Computed values

Within HSE06-D3(BJ)//r2SCAN+rVV10, the reaction Si-H* + TaCl5 → Si-Cl* + TaHCl4 (ligand's swap with surface hydrogen) on 2×1-reconstructed Si(100) surface with each dimer atom capped by a single hydrogen atom (simulation box cross-sectional area: 1.18 nm2) (remark: not checked against measurements) is found to have an activation barrier (from the adsorbed state) of 1.03 eV, a transition-state energy (relative to the separated reactants) of 0.04 eV, a reverse barrier (from the adsorbed products) of 0.41 eV and an overall barrier (largest rise from any state to a later one, desorption included) of 1.23 eV.
The reaction Al-O-H* + SiH(NMe2)3 → Al-O-SiH(NMe2)2* + HNMe2 (next cycle's ligand exchange; following O-H* + AlMe3 → O-AlMe2* + CH4 and then O-AlMe2* + H2O → O-AlMe(OH)* + CH4 and then O-AlMe(OH)* + H2O → O-Al(OH)2* + CH4; the grafted Al is bonded to one O and one OH of the surface) on α-cristobalite SiO2(101) with a single-silanol surface concentration of 4.9 × 10¹⁴ cm⁻² (simulation box cross-sectional area: 1.63 nm2) was studied in RPBE//r2SCAN+rVV10 (remark: r2SCAN+rVV10 missed its lab check on barriers; the saddle covers only part of the step; the starting surface has a lower form), where its activation barrier (from the adsorbed state) equals 0.77 eV, its transition-state energy (relative to the separated reactants) equals 0.91 eV, its reverse barrier (from the adsorbed products) equals 1.04 eV and its overall barrier (largest rise from any state to a later one, desorption included) equals 0.91 eV.
Within rev-vdW-DF2//r2SCAN+rVV10, the etch step (*N)SiF3 + HF(g) → *NH + SiF4(g) (HF breaking the last Si-N back bond; once the site has reacted with 2 HF; the site also has a dative bond to *NH2) on β-Si3N4(10-10) slab capped with 4.5 NH2/nm² and 4.5 NH/nm² (simulation box with 1.32 nm² in-plane area) (remark: r2SCAN+rVV10 missed its lab check on barriers) is found to have an activation barrier (from the adsorbed state) of 1.13 eV, a transition-state energy (relative to the separated reactants) of 0.33 eV and a reverse barrier (from the adsorbed products) of 1.66 eV.
Within RPBE//r2SCAN+rVV10, the etch step (*Ge)2(*GeF)GeF + HF(g) → (*Ge)2GeF2 + *GeHF (HF breaking the Ge-Ge dimer bond) on Ge(100)-2×1 with the dangling bond of every dimer atom saturated by one F (simulation box with 1.28 nm² in-plane area) (remark: r2SCAN+rVV10 missed its lab check on barriers) is found to have an activation barrier (from the adsorbed state) of 1.21 eV.
The reaction O-H* + O-TaCl4* → (O)2TaCl3* + HCl (later ligand exchange; following O-H* + TaCl5 → O-TaCl4* + HCl; the grafted Ta is bonded to one O and two OH of the surface) on hydroxylated α-Al2O3(0001), with 15.3 bridging OH per nm² (1.37 nm² cell) was studied in rev-vdW-DF2//r2SCAN+rVV10 (remark: r2SCAN+rVV10 missed its lab check on barriers; a higher saddle may lie on the way), where its activation barrier equals 0.58 eV, its reverse barrier (from the adsorbed products) equals 0.29 eV and its overall barrier (largest rise from any state to a later one, desorption included) equals 0.69 eV.
The reaction GeH4(g) + NH2* → NH(GeH3)* + H2(g) (exchange with a surface group; the two bonds swap partners) at a surface Al atom on H-precovered AlN(0001), reaction site excepted (θ_H = 0.75 ML, neighbouring Al site occupied by H, cell area 1.00 nm²) was studied in r2SCAN+rVV10 (remark: not checked against measurements; a higher saddle may lie on the way; a lower path may exist; the surface rearranged as it relaxed), where its activation barrier (from the adsorbed state) equals 3.41 eV, its transition-state energy (relative to the separated reactants) equals 2.57 eV and its reverse barrier (from the adsorbed products) equals 2.63 eV.
The reaction O-H* + InMe2(OiPr) → O-InMe(OiPr)* + CH4 (first ligand exchange) on bixbyite In2O3(111) ALD starting surface with 3.4 bridging hydroxyls (OH) per nm² (slab model with a 1.78 nm² lateral cell) was studied in rev-vdW-DF2//r2SCAN+rVV10 (remark: r2SCAN+rVV10 missed its lab check on barriers), where its activation barrier (from the adsorbed state) equals 1.41 eV, its transition-state energy (relative to the separated reactants) equals -0.83 eV and its reverse barrier (from the adsorbed products) equals 1.33 eV.